Calculated properties

| formula | system | functional | remark | binding energy E_b of the ruthenium 3d5/2 level with respect to the Fermi energy after calibration to one experimental line [eV] | Ru 3d5/2 core-level shift with respect to the substrate line [eV] |
|---|---|---|---|---|---|
| Ru(0001), with a quarter layer of O in hcp hollows (2×2) | surface Ru atom (bonded to H and 9 Ru, and to Al of the adsorbate; 1.2 Å below the adsorbate-free surface's top heavy atom; one of 2 alike) beside reacted AlH3(NMe3) (split into C3H11AlN (on O and Ru) and H (on Ru)), coverage 0.99 per nm² | PBEsol ΔSCF on r2SCAN+rVV10 geometries | its lab check passed, but had no case like this; other products may be lower | 279.71 | -0.28 |